Cr4ZrHf (P-3m1, #164) | PBEsol | mean atomic volume 14 Å3/atom
Sn2VSe6 (C2/m, #12), +3% uniaxial strain along [010], other dimensions held | HSE06+D3(BJ) | maximum spin magnetic moment on a single atom 1.462 μB
SnPb7Se8 (Fm-3m, #225), +1% biaxial strain in the (001) plane | PET-MAD-S 1.6 (machine-learned potential) | energy relative to the unstrained structure 2.248 meV atom⁻¹ | mean in-plane stress σ∥ (positive = tensile) 1.173 GPa
MoZrW2C4 (P2/m) | HSE06 | heat of formation -0.1 eV atom⁻¹
HgSn2Cd2Te5 (P-1, #2), P-1 order with 56% unlike pairs | HSE06 (remark: doubtful: it includes the strain energy of another functional's geometry) | energy difference ΔE with respect to the C2/m ordered configuration -1.102 meV atom⁻¹
PtF4 (I41md, #109), +1.5% uniaxial strain along [110] | PBEsol | energy relative to the unstrained structure -0.430 meV atom⁻¹ | stress along the uniaxial loading direction (positive for tension) 0.356 GPa
InCs3F6 (Fm-3m, #225) | WC | mean atomic volume 23 Å3/atom
Sr2P2O5 (Immm, #71) | HSE06 | calculated band gap 0.5 eV